Calculated properties

When the (1 0 0) face of Sc5AsSe5 [C2/m] (11.4 Å thick film) is calculated with r2SCAN meta-GGA, the γ_surf is 1.32 J m-2.
We ran HSE06 hybrid DFT on the (11-20) face of RbBS2 [R-3c] (7.9 Å thick film) and found that its γ_surf is 0.20 J m-2.
We ran HSE06 hybrid DFT on the (10-10) surface of Y3PdZn3Si2 [P-62m] (17.6 Å film) (remark: doubtful: it includes the strain energy of another functional's geometry) and found that its γ_surf is 1.50 J m-2.
We ran HSE06 hybrid DFT on the (1 1 0) face of GdPdBi [F-43m] (4.7 Å thick film) (remark: doubtful: it includes the strain energy of another functional's geometry) and found that its γ_surf is 1.00 J m-2.
When the (0 0 1) face of λ-manganese(IV) oxide (6.0 Å thick film) is calculated with GGA-PBEsol (remark: not the ground state), the γ_surf is 1.13 J m-2.
When the (110) surface of inverse Heusler Mn2CoGe [F-43m] (4.0 Å film) is calculated with vdW-DF-cx (remark: doubtful: it includes the strain energy of another functional's geometry), the γ_surf is 2.54 J m-2.
When the (0001) face of D019 La3Al (13.4 Å thick film) is calculated with GGA-PBEsol, the γ_surf is 0.91 J m-2.
We ran r²SCAN+D3(BJ) on the (1 0 0) face of In3Ga2As5 [C2] (9.4 Å thick film) and found that its γ_surf is 1.11 J m-2.